{"formula": "gaseous BMe(tBu)", "case": "name: (tert-butyl)(methyl)boron", "xc": "ωB97M-V//ωB97X-D3(BJ)", "remark": "not checked against measurements", "adiabatic electron affinity [eV]": 0.14}
{"formula": "HfO2", "sg": "Pca21", "case": "La on Hf's site next to interstitial H, charge -1, spin 1/2, about C1 symmetry, nucleus: O with 1 H at 1.61 Å, 2 Hf at 2.03 to 2.09 Å and 1 La at 2.26 Å, 1.61 Å from the atom with the most spin", "xc": "HSE06", "remark": "this charge is never the stable one; the electron may be partly the host's own", "isotropic ¹⁷O hyperfine coupling a [MHz]": -97.1, "axial ¹⁷O hyperfine coupling b (A∥ = a + 2b) [MHz]": -42.1, "quadrupole coupling eQVzz/h of ¹⁷O [MHz]": -3.85, "field-gradient asymmetry η": 0.69, "net spin on the atom (in its Voronoi cell) [electrons]": 0.253, "net s spin on the atom (in its PAW sphere) [electrons]": 0.013}
{"formula": "(0001)-oriented α-Al2O3 with a hydroxylated surface, 15.3 bridge-bonded OH per nm²", "case": "reaction O-H* + VO(OiPr)3 → O-VO(OiPr)2* + iPrOH (first ligand exchange), 1.37 nm² cell", "xc": "r2SCAN+rVV10", "zero-point correction to the activation barrier (from the adsorbed state) [eV]": -0.09, "zero-point correction to the transition-state energy (relative to the separated reactants) [eV]": -0.10, "zero-point correction to the adsorption energy before reaction [eV]": 0.00, "zero-point correction to the reaction energy (from the separated reactants to the separated products) [eV]": -0.01}
{"formula": "reaction Cu(hfac)(cod)* → Cu(cyclo[CCH2CH2CHCHCH2CH2CH])(hfac)* + H* on Al-terminated θ-CuAl2(001) precovered with 21.9 Cu per nm²", "case": "1.83 nm² cell, cod: 1,5-cyclooctadiene, hfac: hexafluoroacetylacetonate", "xc": "harmonic transition-state theory on RPBE//rev-vdW-DF2", "remark": "the surface itself rearranges; counts from the reactant's rearranged layer; the layer is metastable; may be too fast, as any rise to the separated fragments isn't counted", "log10 of the reaction probability per collision from the gas (300 °C)": -15.2}
{"formula": "Os2Al3", "sg": "I4/mmm", "case": "free-standing 0.63 nm diameter [110] nanowire, 10 atoms per repeat, as Al6Os4, 300 K, current along the wire", "xc": "r2SCAN", "remark": "not checked against measurements; magnetic here, unlike the bulk, perhaps spuriously; functionals differ widely on its moments; another spin state competes", "ballistic conductance (Fermi level shifted by -0.2 eV) [G₀]": 2.88, "ballistic conductance (Fermi level shifted by -0.1 eV) [G₀]": 2.99, "ballistic conductance (Fermi level shifted by +0.1 eV) [G₀]": 3.25, "ballistic conductance (Fermi level shifted by +0.2 eV) [G₀]": 3.99}
{"formula": "a-InZnO (In:Zn = 1:5)", "case": "O atom (bonded to 2 In and 2 Zn; 3.54 Å from the defect) at an O vacancy (charge +2; the missing O was bonded to 4 Zn; nearest metals Zn at 2.1 Å, Zn at 2.4 Å, Zn at 2.5 Å, Zn at 3.1 Å and Zn at 3.2 Å)", "xc": "HSE06 on r2SCAN geometries", "remark": "such values missed their lab check; a learned potential made the glass; includes a lasting rearrangement of the glass; the sign means little, as η is near 1", "quadrupole coupling C_Q of ¹⁷O [MHz]": -1.98}
{"formula": "Ge on Hf's site near the interface of monoclinic HfO2(001) on amorphous SiO2", "case": "0.5 Å into the monoclinic HfO2 from interface 2, at a site bonded to 7 O", "xc": "HISS", "remark": "one site in one model; includes a wider rearrangement of the stack; the same calculation in HSE06 missed its lab check", "effective correlation energy U (charge 0) [eV]": 4.23}
{"formula": "the aqueous cleavage of the Mo-O bond of MoO2(OH)-OMoO2OH (a cluster model of MoO3) by HBr", "case": "3 further explicit waters, etchant at 1 mol/L, its parts already together, a path on which the metal first binds the new group", "xc": "ωB97M-V/SMD//B3LYP-D4", "remark": "this method missed its lab check; includes the metal's uptake of water; the metal may hold too few waters; forms with a further bridge, which can be much lower, were left out", "Gibbs energy of the reactant complex relative to the separated reactants (25 °C) [kJ/mol]": -9.4, "Gibbs energy of the intermediate relative to the separated reactants (with the bond whole and a new group other than water on the metal, 25 °C) [kJ/mol]": -6.7, "Gibbs energy of the product complex relative to the separated reactants (25 °C) [kJ/mol]": 18.8}
{"formula": "O/Pt(100) (single adatom)", "xc": "PBEsol", "remark": "not checked against measurements", "adsorption energy from the free atom (negative if bound) [eV]": -4.829}
{"formula": "zinc-blende CdTe", "case": "Ru_{Cd} defect", "xc": "r2SCAN+rVV10 with HSE06 band edges", "remark": "such peaks were too low in GaN", "emission peak if radiative (electron capture at charge +1) [eV]": 0.64}
{"formula": "H transfer to the surface (SiHCl3* → SiCl3* + H*) on the Si-terminated NiSi2(111) slab with a preadsorbed Cl layer of 8.7 atoms nm⁻²", "case": "1.15 nm² cell", "xc": "r2SCAN+rVV10//rev-vdW-DF2", "remark": "the same calculation in rev-vdW-DF2 missed its lab check on clean surfaces' barriers; the surface itself rearranges; the barrier may be too high, as the path starts above the reactants' lowest state; the layer rearranges into a higher form than its reference, and a lower one may exist", "activation barrier from the adsorbed reactant [eV]": 2.87}
{"formula": "the aqueous equilibrium [Sn(C2H9N2)(OH)(H2O)3]²⁺ ⇌ [Sn(C2H8N2)(OH)]⁺ + 3 H2O + H⁺", "case": "ligand, in any protonation state: ethylenediamine", "xc": "DLPNO-CCSD(T)/CBS//B3LYP-D4 plus ωB97M-V/SMD solvation with no outer waters and a literature proton hydration energy", "remark": "the same calculation in ωB97M-V/SMD missed its lab check; the method's mean absolute error on like measurements is 4.4 log units", "pKa at 25 °C": -5.2}